Calculated properties

Formula	Space group	Functional	Remark	Excess enthalpy over a mechanical mixture of C2/m SrMg5Te6 and C2/m SrMg5Se6 [meV per atom]
triclinic SrMg5TeSe5	P1	WC	doubtful: it includes the strain energy of another functional's geometry	15.45